{"compound": "Cd3ZnTe4", "space_group": "Pm", "system": "neutral Te vacancy (site 3 of 4), 32-atom cell, from the pure elements", "method": "DFT-r2SCAN", "E_form [eV]": 2.84}
{"compound": "TiBiSe2", "space_group": "P-6m2", "system": "neutral Bi vacancy, 36-atom cell, from the pure elements", "method": "DFT-PBEsol", "remark": "doubtful", "E_form [eV]": 0.58}
{"compound": "MnBi₂GeS₆", "space_group": "R3, #146", "system": "neutral missing S atom (2-fold site), 30-site supercell, all Δμ = 0 relative to the elemental phases", "method": "AM05", "remark": "not the ground state; doubtful: it includes the strain energy of another functional's geometry", "E_form [eV]": 1.66}
{"compound": "Mn2FeGaC", "space_group": "P4/mmm", "system": "neutral Fe vacancy, 30-atom cell, from the pure elements", "method": "r2SCAN+rVV10", "E_form [eV]": 0.95}